First-principles data

HSE06 gives monoclinic MnZn2SbO6 (P21/m) a maximum absolute local magnetic moment on Mn (atomic-sphere integration) of 3.35 μ_B. r2SCAN gives tetragonal Sn3Ni4Ca2Ge (P-4m2) a spectral extent of optical hyperbolicity of 0.00 eV and an absorptive part ε2 of the interband dielectric function averaged from 800 to 2500 nm of 38. r2SCAN gives orthorhombic Zn3Rh2Y (Cmcm) an Y-site Vzz of -8.08 ×10²¹ V/m², a (Vxx − Vyy)/Vzz at the Y site of 0.11, a Rh-site Vzz of -12.4 ×10²¹ V/m² and a (Vxx − Vyy)/Vzz at the Rh site of 0.29. r2SCAN+rVV10 gives orthorhombic ZrSr2Se4 (Pbam) a calculated electronic band gap of 1.19 eV. r2SCAN+rVV10 shifted to the HSE06 gap predicts that trigonal CeAgKCl6 (P-31c) has a n(0) of 1.86, a high-frequency dielectric constant of 3.46, a refractive index at a wavelength of 589 nm of 2.31, a long-wavelength birefringence of 0.125, a birefringence at 589 nm of 0.595 and a photon energy at which the direct absorption coefficient reaches 1 μm⁻¹ of 2.19 eV. HSE06 predicts that orthorhombic IrK2CsO2 (Pnnm) has a calculated Eg (direct) of 2.58 eV. r2SCAN gives CsAsOF4 (P21/c) a ⟨q_Bader⟩(Cs) of 0.96 e, a ⟨q_Bader⟩(As) of 3.10 e, a ⟨q_Bader⟩(O) of -1.17 e and a ⟨q_Bader⟩(F) of -0.72 e. r2SCAN+rVV10 predicts that monoclinic Y6SiTe3Se2 (C2/m) has an elastic constant C46 of 22.4 GPa.